Calculated properties

formula	space group	case	functional	result
Ga2TeS2	P1	-	GGA-PBE	mean interatomic distance between tellurium and its 2 nearest neighbouring atoms 2.610 angstrom
LuNi2B2C	#139	Al dopant on a Ni site (Al_{Ni}), 10% Al	GGA-PBE	density of states within about 0.4 eV of the Fermi energy 0.432 states/eV per atom
Li2ZrTeO6	#146	Cu dopant on a Li site (Cu_{Li}) (site 2 of 2), 1 in 8	r²SCAN	cell length a 5.193 angstrom; c 13.88 angstrom; mean dopant–neighbour distance over the 3 closest atoms 1.969 angstrom; ΔV_atom/V_atom 0.850 %
BaMg2P2 (barium magnesium phosphide)	#164	(11-20)-oriented surface, 6.6 Å film	PBE0@PBE	EA 2.44 eV